DFT results

crystal  case  theory  remark  result
the reaction HCOOH* → CHOH* + O* on Ir(111) precovered with 2.9 CH2CHCH2 per nm²  1.03 nm² cell  r2SCAN+rVV10//rev-vdW-DF2  the same calculation in rev-vdW-DF2 missed its lab check on clean surfaces' barriers; any barrier to entering the layer is left out  transition-state energy referenced to the vapor-phase reactant 0.08 eV
the reaction CH3OH* → CH3O* + H* on Mo(110) precovered with 5.3 Cl per nm²  1.12 nm² cell  optB88-vdW//rev-vdW-DF2  the same calculation in rev-vdW-DF2 missed its lab check on clean surfaces' barriers; the layer rearranges into a higher form than its reference, and a lower one may exist; any barrier to entering the layer is left out  transition-state energy referenced to the vapor-phase reactant -0.20 eV
the reaction Cu(P(CH3)3)(Cp)* → Cu(P(CH3)3)* + (Cp)* on Al-terminated θ-CuAl2(001) precovered with 21.9 Cu per nm²  1.83 nm² cell  rev-vdW-DF2  this method missed its lab check on clean surfaces' barriers; the layer has a lower arrangement that the search missed; the saddle has no imaginary mode on a rigid slab; the layer is metastable  transition-state energy referenced to the vapor-phase reactant -2.60 eV; ETS(covered) − ETS(clean), both relative to the gas phase -0.87 eV
the reaction Ru(C6H6)(chd)* → Ru(cyclo[CH2CHCHCHCHCH])(C6H6)* + H* on Ru(10-15) precovered with 5.9 NH per nm²  1.69 nm² cell, chd: 1,3-cyclohexadiene  r2SCAN+rVV10//rev-vdW-DF2  the same calculation in rev-vdW-DF2 missed its lab check on clean surfaces' barriers; the barrier may be far too high, as the path may not begin at the reactant's lowest pose; the layer rearranges into a higher form than its reference, and a lower one may exist; the search may have missed a lower arrangement of the layer; DFT didn't follow the whole path  transition-state energy referenced to the vapor-phase reactant -1.55 eV
reaction SiH₂Cl₂* → SiH₂Cl* + Cl* on Si-terminated NbSi₂(10-12) precovered with 3.9 N(CH₃)₂ per nm²  1.53 nm² cell  r2SCAN+rVV10//rev-vdW-DF2  the same calculation in rev-vdW-DF2 missed its lab check on clean surfaces' barriers; the barrier may be far too high, as the path may not begin at the reactant's lowest pose; the layer rearranges into a higher form than its reference, and a lower one may exist; getting through the layer probably has a higher barrier; the saddle is mainly another motion than the bond's breaking; further bonds break past the saddle  transition-state energy referenced to the vapor-phase reactant 0.03 eV
the reaction Ni(iPr-amd)2* → Ni(CH3CH(CH2)NC(CH3)NCH(CH3)CH3)(iPr-amd)* + H* on Al/Ni-terminated NiAl(110) precovered with 2.4 CH3 per nm²  1.64 nm² cell, iPr-amd: N,N'-diisopropylacetamidinate  optB88-vdW//rev-vdW-DF2  the same calculation in rev-vdW-DF2 missed its lab check on clean surfaces' barriers; any barrier to entering the layer is left out; DFT didn't follow the whole path  transition-state energy referenced to the vapor-phase reactant -1.61 eV
reaction AlH₃(N(CH₃)₃)* → AlH₃* + N(CH₃)₃* on Rh(111) precovered with 9.9 F per nm²  1.01 nm² cell  RPBE//rev-vdW-DF2  any barrier to entering the layer is left out  transition-state energy referenced to the vapor-phase reactant 0.23 eV
reaction Si2H6* → 2 SiH3* on Si-terminated CoSi2(111) precovered with 3.4 acac per nm²  1.49 nm² cell, acac: acetylacetonate  RPBE//rev-vdW-DF2  the layer has a lower arrangement that the search missed; the barrier may be too high, as the path starts above the reactants' lowest state; the surface itself rearranges; the layer rearranges into a higher form than its reference, and a lower one may exist; the barrier may be too low, as DFT didn't follow the whole path  transition-state energy referenced to the vapor-phase reactant 2.90 eV
reaction AlH3(N(CH3)3)* → AlH2(N(CH3)3)* + H* on Al-terminated Al3Ti(110) precovered with 17.9 Ti per nm²  1.4 nm² cell  optB88-vdW//rev-vdW-DF2  the same calculation in rev-vdW-DF2 missed its lab check on clean surfaces' barriers; the surface itself rearranges; the program warned about an electronic state  transition-state energy referenced to the vapor-phase reactant -4.14 eV; ETS(covered) − ETS(clean), both relative to the gas phase -2.87 eV
reaction Pt(CH3)2(CO)2* → Pt(CH3)(CO)2* + CH3* on Si-terminated PtSi(011) (axes b < a < c) precovered with 15.8 Si per nm²  1.58 nm² cell  optB88-vdW//rev-vdW-DF2  the same calculation in rev-vdW-DF2 missed its lab check on clean surfaces' barriers; the barrier may be too high, as the path starts above the reactants' lowest state; the surface itself rearranges; the search may have missed a lower arrangement of the layer  transition-state energy referenced to the vapor-phase reactant -0.65 eV; ETS(covered) − ETS(clean), both relative to the gas phase 0.44 eV